MgSn2O3, sheet, +2% uniaxial strain along a shortest lattice vector; HSE06@PBE; conduction band minimum below the vacuum level 2.34 eV
Hf2PtSnS8, sheet; PBEsol; conduction band minimum below the vacuum level 5.35 eV
NiRuCl6, isolated sheet, +1% in-plane biaxial strain; RPBE; conduction band minimum below the vacuum level 5.80 eV
bismuth trisulfide (Bi2S3), isolated sheet, +1% in-plane biaxial strain; LDA; conduction band minimum below the vacuum level 5.67 eV
Hf3Se5S, isolated sheet, +2.4% in-plane biaxial strain; AM05; conduction band minimum below the vacuum level 4.85 eV
CdSeMoO6, isolated sheet, -1.5% in-plane biaxial strain; LDA; conduction band minimum below the vacuum level 5.43 eV
tungsten disulphide (WS2), isolated sheet; PBE; conduction band minimum below the vacuum level 3.91 eV
molybdenum(IV) sulfide (MoS2), isolated sheet, uniaxially strained in-plane by +0.8%, normal to a shortest lattice vector; PBEsol; conduction band minimum below the vacuum level 4.18 eV
HfSSe, sheet; PBEsol; conduction band minimum below the vacuum level 5.01 eV
CdHgBr4, sheet, +3.2% uniaxial strain in its plane, at right angles to a shortest lattice vector; HSE06@PBE; conduction band minimum below the vacuum level 4.64 eV
Bi5SbS9, isolated sheet, +3% in-plane biaxial strain; PBE; conduction band minimum below the vacuum level 5.59 eV
ScTeCl, isolated sheet, uniaxially strained in-plane by +2.4%, normal to a shortest lattice vector; HSE06; conduction band minimum below the vacuum level 4.49 eV